DFT results

Crystal & Symmetry & System & Method & Remark & Result \\
\hline
tetragonal PtS & - & +3% uniaxial strain along [001], other dimensions held & r2SCAN meta-GGA & - & strain energy 15.97 meV atom⁻¹; stress along the uniaxial loading direction (positive for tension) 8.963 GPa \\
TiSi$_{2}$C$_{3}$ & P3m1 & -0.75% biaxial strain in the (0001) plane & DFT (PBEsol) & - & strain energy 2.081 meV atom⁻¹; ⟨σ$_{∥}$⟩ (tension positive) -3.586 GPa \\
B$_{2}$NAs & P$\bar{4}$m2 & +2% biaxial strain in the (001) plane, other dimensions held & DFT (PBEsol) & - & strain energy 10.95 meV atom⁻¹; ⟨σ$_{∥}$⟩ (tension positive) 9.039 GPa \\
delta-HfN & - & +1.6% uniaxial strain along [110] & PET-OMat-S (machine-learned potential) & - & strain energy 2.806 meV atom⁻¹; stress along the uniaxial loading direction (positive for tension) 4.795 GPa \\
delta-AuSn & P6$_{3}$/mmc & +1.6% biaxial strain in the (11-20) plane, other dimensions held & r2SCAN meta-GGA & doubtful & strain energy 6.713 meV atom⁻¹ \\
NaSbF6 & Fm-3m & -1.5% uniaxial strain along [111] & PET-OMat-S (machine-learned potential) & - & strain energy 0.198 meV atom⁻¹; stress along the uniaxial loading direction (positive for tension) -0.215 GPa \\
NaInSe2 & R-3m & +2.4% biaxial strain in the (0001) plane & PET-MAD-S 1.6+D3(BJ) (machine-learned potential) & - & strain energy 8.976 meV atom⁻¹; ⟨σ$_{∥}$⟩ (tension positive) 2.481 GPa \\
MgZnO$_{2}$ & R3m & +0.75% uniaxial strain along [11-20] & rigid-ion Morse (force field) & - & strain energy 0.179 meV atom⁻¹; stress along the uniaxial loading direction (positive for tension) 0.639 GPa \\
L12 TiPd$_{3}$ & - & -0.8% uniaxial strain along [001] & MEAM (force field) & - & strain energy 0.210 meV atom⁻¹; stress along the uniaxial loading direction (positive for tension) -0.554 GPa \\
D022 TaAl$_{3}$ & I4/mmm & -3.6% biaxial strain in the (110) plane & EAM (force field) & - & strain energy 29.84 meV atom⁻¹; ⟨σ$_{∥}$⟩ (tension positive) -8.113 GPa \\
MgGeN2 & P3m1 & +1.6% biaxial strain in the (0001) plane, other dimensions held & PET-MAD-S 1.6 (machine-learned potential) & - & strain energy 6.485 meV atom⁻¹; ⟨σ$_{∥}$⟩ (tension positive) 5.235 GPa \\
PtCu$_{3}$ & Pm$\bar{3}$m & +2.4% uniaxial strain along [001], other dimensions held & MEAM (force field) & - & strain energy 4.285 meV atom⁻¹; stress along the uniaxial loading direction (positive for tension) 4.403 GPa \\
CrB-type NbB & - & +0.5% uniaxial strain along [010] & SevenNet-0 (machine-learned potential) & - & strain energy 0.198 meV atom⁻¹; stress along the uniaxial loading direction (positive for tension) 1.132 GPa \\
perovskite MgCNi$_{3}$ & - & -2.4% biaxial strain in the (001) plane & PET-OMat-S (machine-learned potential) & - & strain energy 15.47 meV atom⁻¹; ⟨σ$_{∥}$⟩ (tension positive) -9.871 GPa \\
ZB GaAs & - & -1.2% uniaxial strain along [110] & GFN1-xTB (tight binding) & - & strain energy 0.831 meV atom⁻¹; stress along the uniaxial loading direction (positive for tension) -0.950 GPa \\
cubic AlAs & - & -0.8% uniaxial strain along [001] & DFT (PBEsol) & - & strain energy 0.339 meV atom⁻¹; stress along the uniaxial loading direction (positive for tension) -0.559 GPa \\
tetragonal SrC$_{2}$ & - & -2% uniaxial strain along [110] & CHGNet 0.3.0 (machine-learned potential) & - & strain energy 1.965 meV atom⁻¹; stress along the uniaxial loading direction (positive for tension) -1.792 GPa \\
3C-SiC & F-43m & +4.5% biaxial strain in the (110) plane, other dimensions held & EDIP (force field) & - & strain energy 71.91 meV atom⁻¹; ⟨σ$_{∥}$⟩ (tension positive) 23.40 GPa \\
GaAl$_{2}$P$_{2}$Sb & P3m1 & +1% uniaxial strain along [0001] & DFT (PBEsol) & - & strain energy 0.881 meV atom⁻¹; stress along the uniaxial loading direction (positive for tension) 1.269 GPa \\
cubic TiC & - & -0.8% biaxial strain in the (001) plane & MEAM (force field) & - & strain energy 2.581 meV atom⁻¹; ⟨σ$_{∥}$⟩ (tension positive) -4.870 GPa \\
GaAl2P3 & I-4m2 & -0.8% uniaxial strain along [001] & PET-OMat-S (machine-learned potential) & - & strain energy 0.373 meV atom⁻¹; stress along the uniaxial loading direction (positive for tension) -0.699 GPa \\
SrAlSiH & P3m1 & -2.25% biaxial strain in the (0001) plane & PET-OMat-S (machine-learned potential) & - & strain energy 9.842 meV atom⁻¹; ⟨σ$_{∥}$⟩ (tension positive) -3.802 GPa \\
CsCl-type TiRu & - & +3% biaxial strain in the (110) plane & PET-OMat-S (machine-learned potential) & - & strain energy 27.54 meV atom⁻¹; ⟨σ$_{∥}$⟩ (tension positive) 9.491 GPa \\
β-Sn & I4$_{1}$/amd & +2.4% biaxial strain in the (001) plane, other dimensions held & PBE+D3(BJ) & doubtful & strain energy 11.19 meV atom⁻¹ \\
rock-salt SrS & - & +4.5% biaxial strain in the (111) plane, other dimensions held & DFT-LDA & - & strain energy 39.84 meV atom⁻¹; ⟨σ$_{∥}$⟩ (tension positive) 5.021 GPa \\
Cs$_{2}$TeI$_{6}$ & Fm$\bar{3}$m & +2.4% biaxial strain in the (001) plane & DFT (PBEsol) & - & strain energy 2.033 meV atom⁻¹; ⟨σ$_{∥}$⟩ (tension positive) 0.296 GPa \\
nickeline (NiAs) & - & -1% biaxial strain in the (0001) plane & PET-OMat-S (machine-learned potential) & - & strain energy 2.021 meV atom⁻¹; ⟨σ$_{∥}$⟩ (tension positive) -2.301 GPa \\
TiP-type ZrAs & P63/mmc & +1% biaxial strain in the (0001) plane & PET-MAD-S 1.6 (machine-learned potential) & - & strain energy 1.646 meV atom⁻¹; ⟨σ$_{∥}$⟩ (tension positive) 1.299 GPa \\
zinc-blende CdTe & - & -0.5% biaxial strain in the (001) plane & PET-MAD-S 1.6+D3(BJ) (machine-learned potential) & - & strain energy 0.166 meV atom⁻¹; ⟨σ$_{∥}$⟩ (tension positive) -0.139 GPa \\
cubic diamond (C) & - & +2% biaxial strain in the (001) plane & PET-OMAD-S+D3(BJ) (machine-learned potential) & - & strain energy 14.53 meV atom⁻¹; ⟨σ$_{∥}$⟩ (tension positive) 20.80 GPa \\
wurtzite ZnS & P63mc & +1.6% biaxial strain in the (0001) plane & Stillinger-Weber (force field) & - & strain energy 2.892 meV atom⁻¹; ⟨σ$_{∥}$⟩ (tension positive) 1.468 GPa \\
ScInN2 & P4/mmm & -1% biaxial strain in the (001) plane & r2SCAN meta-GGA & - & strain energy 3.069 meV atom⁻¹; ⟨σ$_{∥}$⟩ (tension positive) -3.906 GPa \\